LaNiSb (#194) by BEEF-vdW => formation enthalpy -0.9 eV per atom
ordered Ge₀.₂₅Si₀.₇₅O₂ (#65), lattice parameters set to SnSi₃O₈ values by DD-PBE0 => calculated direct gap Eg,dir 5.503 eV
Hg₂Cd₅S₇ (#119) by PBEsol => formation enthalpy -0.5 eV per atom
ordered Sn₁.₅Si₂.₅C₃ (#160) by OFR2 (remark: doubtful: it includes the strain energy of another functional's geometry) => formation enthalpy 0.7 eV per atom
MnRu₂Zn (#166) by r²SCAN => ρ_calc 10.12 g/cm^3, nearest-neighbor distance averaged over all atoms 2.574 Å, unit cell dimension a 4.216 Å, c-axis lattice parameter 10.31 Å, average Ru-site bond length (8 nearest neighbors) 2.580 Å
TiZnIn (P63/mmc) by PBEsol => bulk elastic modulus 107 GPa
Pd₅Mn₂Sb (#139) by PBEsol => volume per atom 15 Å³ per atom
Nb₈Co (#69), at a pressure of 4 GPa by HSE06 => magnetization M 0.1 Bohr magnetons per atom
Nb₃Ni₄ (#139), (110) in-plane biaxial strain of -0.75% by r²SCAN => volume per atom 14 Å³ per atom
Zn₃PdGa₃Sn₂ (#189) by r²SCAN (remark: doubtful: it relaxed to a cell whose proportions differ from the given one's by over 8%) => mean density of states in a window of roughly ±0.2 eV centred on EF 0.375 states/eV per atom
TiCuGa₂ (#63) by HSE06 => volume per atom 15 Å³ per atom
In₆GaSb₇ (#146) by MACE-MPA-0 (machine-learned potential) => formation enthalpy -0.1 eV per atom
SBr₃ (#8) by rev-vdW-DF2 (remark: doubtful: two programs disagree under rev-vdW-DF2) => conduction-band effective mass 1.64 m_e
ZrNbGa4 (P6/mmm) by HSE12 => calculated band-gap energy 0.0 eV
AsH₄Br (#129) by HSE06+D3 (remark: doubtful: the k-points may have missed a band edge, or a crossing of bands) => conduction-band effective mass 0.77 m_e
NpIr₂Ge₂ (#139) by LDA => formation enthalpy -0.3 eV per atom
ZnNb2Se6 (C2/m) by r2SCAN+rVV10 => mean density of states in a window of roughly ±0.2 eV centred on EF 0.207 states/eV per atom
TaCo2B4 (Immm) by SevenNet-0 (machine-learned potential) (remark: without LO-TO splitting) => highest phonon wavenumber at q = 0 (without LO–TO splitting) 720 1/cm
Pd3GeSe5 (R3) by SevenNet-0 (machine-learned potential) => lowest optical phonon frequency at Γ (imaginary shown as negative) 41.51 1/cm
NbV₂Se₄Te₂ (#156) by HSE06+D3(BJ) => magnetization M 0.3 Bohr magnetons per atom
FeZnPb₂O₆ (#146), uniaxially strained by -1.5% along [0001] by PET-OMat-S (machine-learned potential) => E_strain 1.277 meV per atom, tension-positive uniaxial stress -2.034 GPa
Ta2RuPt (Cmmm) by BLYP (remark: doubtful: it includes the strain energy of another functional's geometry) => formation enthalpy -0.5 eV per atom
ordered ZnS₀.₂₅Se₀.₇₅ (#38), uniaxially strained by -0.5% along [010] by PET-OMat-S (machine-learned potential) => E_strain 0.127 meV per atom, tension-positive uniaxial stress -0.378 GPa
Sr₂Al₂O₅ (#123) by PBEsol => conduction-band effective mass 0.44 m_e